{"compound": "Ga1 In1 O6 Sc2", "space_group": "R3", "system": "Zn substitutional on Ga, 1 out of 4", "method": "r2SCAN", "substitution energy E_sub [eV]": 3.22}